{"compound": "Ba2LaFeS5", "space_group": "Fmmm", "method": "r2SCAN", "magnetic moment [μB/atom]": 0.0}
{"compound": "ZnSbO2Cl", "space_group": "P21/m", "method": "HSE06+D3", "magnetic moment [μB/atom]": 0.0}
{"compound": "tungsten(IV) selenide (WSe2)", "space_group": "C2/m", "method": "PBE", "magnetic moment [μB/atom]": 0.0}
{"compound": "Ba5Mn6C2P6", "space_group": "Pm", "method": "r2SCAN", "magnetic moment [μB/atom]": 0.0}
{"compound": "RbBiO3", "space_group": "Cmmm", "method": "r²SCAN+rVV10", "magnetic moment [μB/atom]": 0.0}
{"compound": "Co2BaKO4", "space_group": "I-4", "method": "r²SCAN+U", "magnetic moment [μB/atom]": 0.1}
{"compound": "strontium tungsten oxide (SrWO4)", "space_group": "I-42m", "method": "r2SCAN", "magnetic moment [μB/atom]": 0.0}
{"compound": "Th4Y4La3", "space_group": "I4/mmm", "method": "PBEsol", "magnetic moment [μB/atom]": 0.0}
{"compound": "LiMnP", "space_group": "P4/nmm", "method": "r2SCAN", "magnetic moment [μB/atom]": 0.0}
{"compound": "Li5RbSb2", "space_group": "R-3m", "method": "r2SCAN", "magnetic moment [μB/atom]": 0.0}
{"compound": "SrBaO2", "space_group": "P4/mmm", "method": "r2SCAN", "magnetic moment [μB/atom]": 0.0}
{"compound": "Pt2SmSi2", "space_group": "I4/mmm", "method": "PBE", "remark": "4f moments left out", "magnetic moment [μB/atom]": 0.0}
{"compound": "BaNiFeF7", "space_group": "Imma", "method": "PBE", "magnetic moment [μB/atom]": 0.3}
{"compound": "Cs4SrSn3Se9", "space_group": "R3", "method": "PBE", "magnetic moment [μB/atom]": 0.0}
{"compound": "lanthanum monobromide (LaBr)", "space_group": "Fm-3m", "method": "PBE", "magnetic moment [μB/atom]": 0.0}
{"compound": "cesium hexafluorobromate(V) (CsBrF6)", "space_group": "P63mc", "method": "PBE", "magnetic moment [μB/atom]": 0.0}
{"compound": "trinickel tellurate (Ni3TeO6)", "space_group": "C2", "method": "r²SCAN+U", "magnetic moment [μB/atom]": 0.0}
{"compound": "NaYSi2O8H4", "space_group": "P1", "method": "HSE06", "magnetic moment [μB/atom]": 0.0}
{"compound": "tellurium(VI) oxide (TeO3)", "space_group": "P41", "method": "PBE", "magnetic moment [μB/atom]": 0.0}
{"compound": "Hg3S2", "space_group": "C2", "method": "HSE06+D3", "magnetic moment [μB/atom]": 0.0}
{"compound": "Li2SrP4O12", "space_group": "C2", "method": "PBEsol", "magnetic moment [μB/atom]": 0.0}
{"compound": "zircon-type scandium orthoarsenate", "method": "PBE", "magnetic moment [μB/atom]": 0.0}
{"compound": "TlMgBa", "space_group": "P63/mmc", "method": "r2SCAN", "magnetic moment [μB/atom]": 0.0}
{"compound": "CoAuGa3", "space_group": "P4/nmm", "method": "r2SCAN", "magnetic moment [μB/atom]": 0.2}